wurtzite AlN (P63mc), B on Al's site next to Ge on Al's site, in its lowest form at each charge | HSE06 (remark: not checked against measurements) | relaxation volume in charge state -1 with the Fermi level at the valence band maximum: 3.3 Å3 | relaxation volume for q = -1, EF at the CBM: -3.7 Å3 | linear strain dependence of the formation energy under in-plane biaxial tension on (001), defect charge -1, Fermi level pinned at the valence band edge: -137 meV/% | rate of change of the formation energy with uniaxial-stress tensile strain along [100], q = -1, Fermi energy at the valence band edge, lowest value over orientations: -111 meV/% | maximum strain derivative of the defect formation energy over orientations, uniaxial tension along [100], charge state -1, Fermi level at the VBM: 77 meV/%
bare Ru(0001), reaction W(CO)6 → W(CO)5* + CO* (dissociative adsorption), 1.01 nm² cell | r2SCAN+rVV10 (remark: not checked against measurements) | precursor-state adsorption energy before reaction (negative = bound): -3.93 eV | reaction energy ΔE, separated reactants → product: -4.28 eV | ΔE_rxn from the separated reactants to the product, at the most favourable site found: -4.51 eV
AlN (wurtzite), Zn content 16.7% and Ti content 16.7% of cation sites, (0001) epitaxial film, +2% biaxial strain, alloy modeled by one Al32Zn8Ti8N48 SQS | LDA (remark: the same calculation in r2SCAN+rVV10 missed its lab check) | piezoelectric coupling coefficient kt^2: 18.6 %
α-cristobalite SiO2(101) slab bearing 4.9 single silanols (≡Si-OH) per square nanometer of surface, band of the bend of CH bonded to two C and Hf (mixed with the C-C stretch of CH bonded to two C and Hf; the 4th highest in wavenumber of 6 such; 2 modes per cell) at the reacting site after the step O-Hf(C5H5)(NMe2)2* → O-HfH(C5H5)(NMe2)* + MeN=CH2 (earlier: HfCp(NMe2)3 binds at O-H and loses NMe2 as HNMe2), computational cell 1.6 nm² in area | rev-vdW-DF2 (remark: such values missed their lab check in r2SCAN+rVV10; the product may have lower forms) | ω_harm (intensity-weighted mean): 1002 cm-1